diffusion Monte Carlo on cohesion (with LDA's fixed nodes, against r²SCAN) run on monoclinic Ca5Si2N6 (space group C2/c) finished: diffusion Monte Carlo correction to the cohesive energy = -0.12 eV/atom
HSE06 run on tetragonal AgHg2AlTe4 (space group I-42m) finished: computed bandgap energy = 0.97 eV
r²SCAN run on tetragonal Al2SiS (space group I-42d) finished: ion-clamped dielectric constant (r²SCAN) = 8.70
r²SCAN run on trigonal Ti6O (space group P-31m) finished: net magnetic moment μ = 0.00 Bohr magnetons per atom
r²SCAN run on cubic IrAsTe (space group P213) finished: shear modulus G = 102 GPa, modulus of elasticity in tension = 251 GPa
r²SCAN run on monoclinic SrAlSiN3 (space group P21) finished: volume = 12.2 Å³ per atom
r²SCAN run on rhombohedral Co2Sn3S3(01-12) (space group R-3), no spin finished: E_surf = 1.02 J/m^2
r²SCAN run on V5GaC2 (space group Amm2), no spin finished: volume = 11.7 Å³ per atom
r²SCAN run on chalcopyrite zinc silicon nitride finished: heat of formation = -0.96 eV/atom
r²SCAN run on monoclinic BaPd3P2(0 0 1) (space group C2/m) finished: work function φ = 1.57 eV
r²SCAN run on orthorhombic Na2CdCl4 (space group Pbam) finished: shear modulus G = 12 GPa, modulus of elasticity in tension = 32 GPa
HSE06 run on monoclinic K2TiS3 (space group C2/c) finished: computed bandgap energy = 2.18 eV
PBEsol+DMFT at 600 K with a fixed double counting, paramagnetic run on hexagonal MoRu3 (space group P-6m2) finished: PM-state E_gap (DMFT) = 0.0 eV, DFT+DMFT mass enhancement factor = 1.14, electronic specific heat coefficient γ per formula unit from dynamical mean-field theory = 11.2 mJ/(mol K²), equal-time local moment from DMFT = 1.764 μ_B, long-time μ_loc (DMFT) = 0.10 μ_B
r²SCAN run on orthorhombic Sc2CuS (space group Cmcm) finished: volume = 17.7 Å³ per atom
r²SCAN run on orthorhombic V2RuB2 (space group Cmmm) finished: B_0 = 293 GPa
r²SCAN run on HfFe3B2 (space group P6/mmm) (remark: the magnetic order is undecided) finished: maximum local moment m_max = 1.66 μ_B, saturation magnetization = 0.79 T, magnitude of the spin polarisation P at the Fermi energy = 50 %, E(lowest non-FM order) − E(FM) = 1 meV per magnetic atom